Computed values

Within transition-state theory on HSE06-D3(BJ)//r2SCAN+rVV10, the reaction MoO2Cl2 → MoO2Cl* + Cl* at a full inhibitor layer of (dimethylamino)trimethylsilane (bound by SiMe3(NMe2) + F* → C2H6N* + SiC3H9F; 2.5 per nm²), less one molecule per cell, on a-HfO2 with 6.7 F/nm² (surface cell area 1.19 nm², p = 10 Pa) (remark: not checked against measurements; one patch of a glass that a learned potential made; the slab has a lower form; with estimated vibrations) is found to have a log10 of the rate constant from the adsorbed state in s⁻¹ at 400 °C of 6.0.
The reaction MoOF3* + H2 → MoHOF2* + HF on TiN(111) with a full layer of O in the places of the next N, and H on one O in three, carrying the product of O-H* + MoOF4 → O-MoOF3* + HF (in-plane cell area 0.93 nm²) was studied in optB88-vdW//r2SCAN+rVV10 (remark: not checked against measurements; the reference surface relaxed to a lower form), where its E_TS relative to the separated reactants equals 1.21 eV, its adsorbed-product state energy with respect to the isolated reactants equals 0.91 eV, its reaction energy to the fully separated products, referenced to the separated reactants equals 1.17 eV and its energy cost of desorbing the volatile by-product equals 0.26 eV.
The reaction Mo(PhEt)2 → Mo(PhEt)* + PhEt (with further changes of bonds; Mo(PhEt)2 = bis(ethylbenzene)molybdenum) on dried amorphous SiO2 surface exposing strained Si sites (free OH density 1.4 nm⁻²) (in-plane cell area 1.45 nm²) was studied in HSE06-D3(BJ)//r2SCAN+rVV10 (remark: not checked against measurements; one patch of a glass that a learned potential made; the slab has a lower form), where its overall reaction energy, separated reactants to separated products (annealed surface) equals -0.24 eV.